{"formula": "In3AlO6", "sg": "R3", "case": "(01-12) surface", "xc": "r2SCAN", "specific surface energy [J/m²]": 1.43}
{"formula": "Na8Ta2WSe12", "sg": "Cc", "case": "(10-1) slab", "xc": "r²SCAN+rVV10", "specific surface energy [J/m²]": 0.34}
{"formula": "As2Se3", "sg": "C2/m", "case": "(401) slab", "xc": "r²SCAN+rVV10", "specific surface energy [J/m²]": 0.22}
{"formula": "Sc2ZrGe3", "sg": "Cmcm", "case": "(010) slab", "xc": "r2SCAN", "specific surface energy [J/m²]": 1.24}
{"formula": "CuInTe2", "sg": "P2_12_12_1", "case": "(010) slab", "xc": "r²SCAN+rVV10", "specific surface energy [J/m²]": 0.36}
{"formula": "Th3HfO8", "sg": "Pm-3m", "case": "(111) surface", "xc": "r2SCAN", "specific surface energy [J/m²]": 0.83}
{"formula": "ScZr7Al6", "sg": "P-6m2", "case": "(10-12) slab", "xc": "r2SCAN", "specific surface energy [J/m²]": 1.95}
{"formula": "Sc3In(SH)4S4", "sg": "P3m1", "case": "(11-20) slab", "xc": "r2SCAN", "specific surface energy [J/m²]": 0.59}
{"formula": "TiV47Ga15BC16", "sg": "Pm", "case": "(10-1) slab", "xc": "r2SCAN", "specific surface energy [J/m²]": 2.27}
{"formula": "NiIrGe2", "sg": "P2_1/c", "case": "(100) slab, no spin", "xc": "r²SCAN+rVV10", "specific surface energy [J/m²]": 1.83}
{"formula": "LuMnB2", "sg": "Pnma", "case": "(011) slab", "xc": "r2SCAN", "specific surface energy [J/m²]": 2.57}
{"formula": "Nb3Re", "sg": "Fm-3m", "case": "(110) surface", "xc": "r2SCAN", "specific surface energy [J/m²]": 2.65}
{"formula": "NiPd3Cu2In2", "sg": "C2/m", "case": "(110) surface, no spin", "xc": "r2SCAN", "specific surface energy [J/m²]": 1.25}
{"formula": "NiPtP6", "sg": "C2/m", "case": "(001) slab", "xc": "r2SCAN", "specific surface energy [J/m²]": 0.81}
{"formula": "CuMg23Cd7InO32", "sg": "P1", "case": "(110) slab", "xc": "r2SCAN", "remark": "may be polar", "specific surface energy [J/m²]": 1.28}
{"formula": "Fe5CoGe6", "sg": "P2/m", "case": "(10-1) slab", "xc": "r2SCAN", "specific surface energy [J/m²]": 1.38}
{"formula": "Sr2C3", "sg": "C2/m", "case": "(100) slab", "xc": "r²SCAN+rVV10", "specific surface energy [J/m²]": 0.90}
{"formula": "Ra2RuH6", "sg": "Fm-3m", "case": "(551) slab", "xc": "r²SCAN+rVV10", "specific surface energy [J/m²]": 0.69}
{"formula": "Pr3NiTe", "sg": "P2_1/m", "case": "(20-1) slab, no spin", "xc": "r²SCAN+rVV10", "specific surface energy [J/m²]": 0.87}
{"formula": "Co9Ga8Sb2", "sg": "C2/m", "case": "(001) slab", "xc": "r2SCAN", "specific surface energy [J/m²]": 0.14}
{"formula": "Gd5Rh11", "sg": "P3m1", "case": "(01-11) surface", "xc": "r2SCAN", "specific surface energy [J/m²]": 1.74}
{"formula": "InGaSe3", "sg": "P31c", "case": "(10-13) surface", "xc": "r²SCAN+rVV10", "specific surface energy [J/m²]": 0.57}
{"formula": "RhGaAl2", "sg": "P63/mmc", "case": "(10-11) surface", "xc": "r2SCAN", "specific surface energy [J/m²]": 1.18}
{"formula": "Ta2Mn2SiP", "sg": "Pmc2_1", "case": "(010) slab", "xc": "r²SCAN+rVV10", "specific surface energy [J/m²]": 2.83}